Calculated properties

Formula; Space group; Theory; Result
CoNiPt; Imm2, orthorhombic; DFT-r2SCAN; "states at the Fermi level per eV per atom of its element (Co 3d) 0.87; states at the Fermi level per eV per atom of its element (Ni 3d) 0.65; states at the Fermi level per eV per atom of its element (Pt 5d) 0.31"
Pd9PtCu2; P4/mmm, tetragonal; DFT-r2SCAN; "states at the Fermi level per eV per atom of its element (Pd 4d) 1.39; states at the Fermi level per eV per atom of its element (Pt 5d) 1.82; states at the Fermi level per eV per atom of its element (Cu 3d) 0.28"
Co7Ir3; Amm2, orthorhombic; DFT-r2SCAN; "states at the Fermi level per eV per atom of its element (Co 3d) 0.87; states at the Fermi level per eV per atom of its element (Ir 5d) 0.79"
CaSn2P2; R-3m, rhombohedral; r2SCAN+rVV10; "states at the Fermi level per eV per atom of its element (Ca 3d) 0.044; states at the Fermi level per eV per atom of its element (Sn 5s) 0.034; states at the Fermi level per eV per atom of its element (Sn 5p) 0.047; states at the Fermi level per eV per atom of its element (P 3p) 0.051"
Ca3Au8Sb; R3m; DFT-r2SCAN; "states at the Fermi level per eV per atom of its element (Ca 3d) 0.24; states at the Fermi level per eV per atom of its element (Au 5d) 0.077; states at the Fermi level per eV per atom of its element (Sb 5s) 0.046; states at the Fermi level per eV per atom of its element (Sb 5p) 0.52"
FeZn2Al; I4/mmm, tetragonal; DFT-r2SCAN; "states at the Fermi level per eV per atom of its element (Fe 3d) 0.58; states at the Fermi level per eV per atom of its element (Zn 3d) 0.009; states at the Fermi level per eV per atom of its element (Al 3p) 0.15"
Sr2InGeTe5; Cmc21; r2SCAN+rVV10; "states at the Fermi level per eV per atom of its element (Sr 4d) 0.054; states at the Fermi level per eV per atom of its element (In 5s) 0.032; states at the Fermi level per eV per atom of its element (In 5p) 0.060; states at the Fermi level per eV per atom of its element (Ge 4s) 0.32; states at the Fermi level per eV per atom of its element (Ge 4p) 0.14; states at the Fermi level per eV per atom of its element (Te 5s) 0.008"
BaPtSi4; C2/m, monoclinic; DFT-r2SCAN; "states at the Fermi level per eV per atom of its element (Ba 5d) 0.12; states at the Fermi level per eV per atom of its element (Pt 5d) 0.14; states at the Fermi level per eV per atom of its element (Si 3p) 0.13"